Q: What does MACE-MPA-0 (machine-learned potential) give for CsKMnH6 in F-43m (remark: without LO-TO splitting)?
A: The highest optical phonon frequency at Γ is 1672 cm-1.

Task: estimate the DFT (PBE) result for the (11-20) facet of Ta2BP in R-3m (6.7 Å slab) (remark: doubtful: it includes the strain energy of another functional's geometry).
Answer: γ_surf 2.51 J/m2

Q: What does HSE06@PBE give for the (1 0 0) facet of AlGa2PAs2 in I-4m2 (4.0 Å slab)?
A: The IP is 5.85 eV.

Q: What does DFT-LDA give for thortveitite-type yttrium disilicate?
A: The calculated lowest direct band-gap energy E_dir is 4.778 eV.

Task: estimate the DFT (PBE) result for the (1 1 0) facet of FeCrV2 in P4/mmm (6.0 Å slab) (remark: doubtful: it includes the strain energy of another functional's geometry).
Answer: γ_surf 2.95 J/m2

Task: estimate the DFT (PBEsol) result for the (1 0 0) facet of NiTiGe2 in Pmn2_1 (3.9 Å slab).
Answer: work function φ 4.54 eV

Task: estimate the WC result for a 2D form of SnHfS3Se (remark: doubtful).
Answer: work function φ 6.15 eV

Task: estimate the r2SCAN meta-GGA result for Cd6Mg5HgS6Te6 in P31m.
Answer: m_h* (harmonic average over directions) 0.366 m₀ and mixing energy relative to CdHgSTe and CdMgSTe in the P3m1 structure 14.59 meV atom⁻¹

Task: estimate the DFT (PBE) result for the (1 1 0) facet of silica in I-4 (6.3 Å slab).
Answer: IP 8.13 eV
In experiments on SiO2 (amorphous), the ionisation energy is 9.4 eV.

Task: estimate the PBE+D3(BJ) result for a 2D form of hafnium diselenide in P6_3/mmc (2 ML).
Answer: cleavage energy 0.43 J/m2

Q: What does DFT (PBEsol) give for the (0 1 0) facet of AlGaY2N4 in Cm (8.7 Å slab)?
A: The mean nearest-neighbour distance is 1.961 Å, the distance between the top and bottom atomic planes of the slab is 7.408 Å and the minimum interatomic distance is 1.811 Å.

Q: What does DFT-LDA give for a 2D form of GaCCl in P-3m1 (number of layers: 1)?
A: The cleavage energy is 0.19 J/m2.